With AFQMC on cohesion (with the RPA's size correction), we obtain for anti-Ruddlesden-Popper Sr4Sb2O (I4/mmm) a cohesive energy by AFQMC of 3.924 eV per atom and a share of the cohesive energy that comes from correlation of 38 %.

Calculations on BiAlTeO6 (P312) with AFQMC on cohesion (with the RPA's size correction) yield a cohesive energy by AFQMC of 4.608 eV per atom and a share of the cohesive energy that comes from correlation of 51 %.

With AFQMC on cohesion (with the RPA's size correction), we obtain for orthorhombic MgSiN$_2$ (Pna2$_1$, orthorhombic) a cohesive energy by AFQMC of 5.386 eV per atom and a share of the cohesive energy that comes from correlation of 37 %.

With AFQMC on cohesion (with the RPA's size correction), we obtain for trigonal AlGeO$_3$ (P$\bar{3}$1m, trigonal) a cohesive energy by AFQMC of 5.69 eV per atom and a share of the cohesive energy that comes from correlation of 34.6 %.

Calculations on tetragonal ZnCl$_2$ (I$\bar{4}$2d, tetragonal) with AFQMC on cohesion (with the RPA's size correction) yield a cohesive energy by AFQMC of 2.782 eV per atom and a share of the cohesive energy that comes from correlation of 28 %. Experimentally, ZnCl2 (phase not stated) has a cohesive energy of 184.8 kcal/mol (298 K).

With AFQMC on cohesion (with the RPA's size correction), we obtain for orthorhombic PbS$_3$ (Aea2, orthorhombic) a cohesive energy by AFQMC of 3.341 eV per atom and a share of the cohesive energy that comes from correlation of 60 %.

With AFQMC on cohesion (with the RPA's size correction), we obtain for tetragonal Li$_2$CaGeO$_4$ (I$\bar{4}$2m, tetragonal) a cohesive energy by AFQMC of 5.01 eV per atom and a share of the cohesive energy that comes from correlation of 35 %.

With AFQMC on cohesion (with the RPA's size correction), we obtain for monoclinic GaAlAsP (Cc, monoclinic) a cohesive energy by AFQMC of 3.82 eV per atom and a share of the cohesive energy that comes from correlation of 43 %.

Calculations on tetragonal Tl$_2$TeBr$_4$ (I4/mmm, tetragonal) with AFQMC on cohesion (with the RPA's size correction) yield a cohesive energy by AFQMC of 2.51 eV per atom and a share of the cohesive energy that comes from correlation of 54.4 %.

With AFQMC on cohesion (with the RPA's size correction), we obtain for cubic LiYRuH$_6$ (F$\bar{4}$3m, cubic) a cohesive energy by AFQMC of 3.60 eV per atom and a share of the cohesive energy that comes from correlation of 36 %.

With AFQMC on cohesion (with the RPA's size correction), we obtain for orthorhombic MgGeN$_2$ a cohesive energy by AFQMC of 4.578 eV per atom and a share of the cohesive energy that comes from correlation of 45 %.

Calculations on tetragonal BeCdSi$_2$P$_4$ (I$\bar{4}$, tetragonal) with AFQMC on cohesion (with the RPA's size correction) yield a cohesive energy by AFQMC of 3.87 eV per atom and a share of the cohesive energy that comes from correlation of 45 %.

Calculations on GaAs with AFQMC on cohesion (with the RPA's size correction) yield a cohesive energy by AFQMC of 3.397 eV per atom and a share of the cohesive energy that comes from correlation of 49 %. When it is measured, the cohesive energy is 146 kcal/mol, or 3.17 eV per atom.

Calculations on monoclinic AgAsO$_2$ (C2, monoclinic) with AFQMC on cohesion (with the RPA's size correction) yield a cohesive energy by AFQMC of 3.748 eV per atom and a share of the cohesive energy that comes from correlation of 57 %.

With AFQMC on cohesion (with the RPA's size correction), we obtain for rhombohedral InGaAsP (R3m, rhombohedral) a cohesive energy by AFQMC of 3.354 eV per atom and a share of the cohesive energy that comes from correlation of 49 %.

With AFQMC on cohesion (with the RPA's size correction), we obtain for tetragonal LiSiBO$_4$ (I$\bar{4}$, tetragonal) a cohesive energy by AFQMC of 6.18 eV per atom and a share of the cohesive energy that comes from correlation of 29 %.

Calculations on monoclinic BeGeAsP (Cc, monoclinic) with AFQMC on cohesion (with the RPA's size correction) yield a cohesive energy by AFQMC of 3.81 eV per atom and a share of the cohesive energy that comes from correlation of 45 %.

Calculations on monoclinic Mg$_2$Sn$_2$As$_3$P (C2, monoclinic) with AFQMC on cohesion (with the RPA's size correction) yield a cohesive energy by AFQMC of 3.195 eV per atom and a share of the cohesive energy that comes from correlation of 48 %.

With AFQMC on cohesion (with the RPA's size correction), we obtain for BaAgP (P63/mmc) a cohesive energy by AFQMC of 3.52 eV per atom and a share of the cohesive energy that comes from correlation of 51 %.

With AFQMC on cohesion (with the RPA's size correction), we obtain for tetragonal Be$_2$SeS (P$\bar{4}$m2, tetragonal) a cohesive energy by AFQMC of 4.31 eV per atom and a share of the cohesive energy that comes from correlation of 28 %.

With AFQMC on cohesion (with the RPA's size correction), we obtain for kyawthuite (BiSbO$_4$) a cohesive energy by AFQMC of 4.23 eV per atom and a share of the cohesive energy that comes from correlation of 58.9 %.

With AFQMC on cohesion (with the RPA's size correction), we obtain for rhombohedral Ca$_2$BiGaO$_6$ (R3, rhombohedral) a cohesive energy by AFQMC of 4.73 eV per atom and a share of the cohesive energy that comes from correlation of 45 %.

Calculations on cubic KTl$_2$ScF$_6$ (Fm$\bar{3}$m, cubic) with AFQMC on cohesion (with the RPA's size correction) yield a cohesive energy by AFQMC of 4.537 eV per atom and a share of the cohesive energy that comes from correlation of 29 %.

With AFQMC on cohesion (with the RPA's size correction), we obtain for monoclinic AlNbO4 (C2/m) a cohesive energy by AFQMC of 6.61 eV per atom.